First-principles data

formula	system	method	remark	result
bare (110) face of tungsten	reaction [C4H9S]* + MoCl5 → Cl* + [C4H9S]MoCl4 at a full inhibitor layer of butanethiol (bound by BuSH → C4H9S* + ½ H2; 6.1 per nm²), 1.48 nm² surface unit cell, gas-phase pressure of 10 Pa	transition-state theory on optB88-vdW//r²SCAN+rVV10	not checked against measurements; each molecule is taken to wait as the bound ion; from a constrained structure, not a true saddle; other bonds change too; the adsorbed precursor is ionized, so this holds only at about one per cell; the separated products may be too high; the top may be a constrained point on the way into the layer; with estimated vibrations	log10 of net reaction events per site per second at 250 °C, disregarding competing reactions -21.9; log10 of net reaction events per site per second at 400 °C, disregarding competing reactions -16.9; log10 of net reaction events per site per second at 550 °C, disregarding competing reactions -14.0
bare (0001) face of ruthenium	reaction Hf(NMe2)4 → Hf(NMe2)3* + NMe2* (Hf(NMe2)4 = tetrakis(dimethylamido)hafnium) at a full inhibitor layer of 1-octanethiol (bound by OctSH → C8H17S* + ½ H2; 5.7 per nm²), less one molecule per cell,, 1.57 nm² surface unit cell, gas-phase pressure of 10 Pa	transition-state theory on rev-vdW-DF2//r²SCAN+rVV10	not checked against measurements; from a constrained structure, not a true saddle; the inhibitors move aside, over an unknown barrier; the reference layer relaxed to a lower form; with estimated vibrations	lg(k/s⁻¹) for the reaction starting from the adsorbed state, 250 °C -43.7
methylated amorphous SiO2 (a model of SiOCH), with 2.8 Si-CH3 and 1.4 OH per nm², carrying the product of O-H* + Mo(MeCp)(CO)2(NO) → O-Mo(CO)2(NO)* + MeCpH	reaction Mo(CO)2(NO)* + H2 → Mo(CO)(NO)(H2)* + CO, 1.45 nm² surface unit cell, gas-phase pressure of 10 Pa	transition-state theory on HSE06-D3(BJ)//r²SCAN+rVV10	not checked against measurements; a lower path may exist; one patch of a glass that a learned potential made; the slab may have a lower form	log10 of net reaction events per site per second at 150 °C, disregarding competing reactions -18.4; log10 of net reaction events per site per second at 250 °C, disregarding competing reactions -14.2; log10 of net reaction events per site per second at 350 °C, disregarding competing reactions -11.4; log10 of net reaction events per site per second at 450 °C, disregarding competing reactions -9.3
bare (111) face of copper	reaction C8H18O3P* → C8H17* + HO3P* at a full inhibitor layer of octylphosphonic acid (bound by OctPO3H2 → PC8H18O3* + ½ H2; 5.4 per nm²), lateral cell area: 1.48 nm²	transition-state theory on rev-vdW-DF2//r²SCAN+rVV10	r2SCAN+rVV10 missed its lab check on layers' densities and losses; a higher saddle may lie on the way; a surface atom is also pulled from its site; an unconfirmed saddle; other bonds change too; with estimated vibrations	250 °C rate constant in the forward direction, as log10(k/s⁻¹) -11.1
chlorinated (-111) face of monoclinic-phase HfO2 with 2.3 singly coordinated and 6.9 bridging Cl ligands per nm²	aniline adsorbed, lateral cell area: 1.31 nm²	optB88-vdW//r²SCAN+rVV10	not checked against measurements; includes the strain of a crowded layer	adsorption energy of the intact molecule, negative when bound -0.76 eV
bare (0001) face of cobalt	reaction CoCp2 → C10H9Co* + H* (by C-H scission; CoCp2 = bis(cyclopentadienyl)cobalt) at a full inhibitor layer of butanethiol (bound by BuSH → C4H9S* + ½ H2; 6.1 per nm²), less one molecule per cell,, lateral cell area: 1.47 nm²	rev-vdW-DF2//r²SCAN+rVV10	not checked against measurements	reaction energy with the products still adsorbed, referenced to the separated reactants 0.45 eV
bare Ir(111)	reaction Ru(tmm)(CO)3 → C7H5O3Ru* + H* (by C-H scission; Ru(tmm)(CO)3 = tricarbonyl(trimethylenemethane)ruthenium) at a full inhibitor layer of (dimethylamino)trimethylsilane (bound by SiMe3(NMe2) → SiC5H14N* + ½ H2; 1.9 per nm²), less one molecule per cell,, 1.59 nm² cell, gas at 10 Pa	transition-state theory on rev-vdW-DF2//r²SCAN+rVV10	not checked against measurements; other bonds change too; with estimated vibrations	log10(k_−1/s⁻¹) for the reverse step at 250 °C 10.2; log10 of the fraction of impinging molecules that react at 250 °C 0.0
bare (100) face of TiN	reaction C2H5S2* → C2H4 + HS* + S* at a full inhibitor layer of 1,2-ethanedithiol (bound by ethanedithiol → C2H5S2* + ½ H2; 3.4 per nm²), lateral cell area: 1.78 nm²	RPBE//r²SCAN+rVV10	r2SCAN+rVV10 missed its lab check on layers' densities and losses; other bonds change too; the products may lie far above their lowest places; the reference surface relaxed to a lower form	reaction energy ΔE, products in the adsorbed state 0.09 eV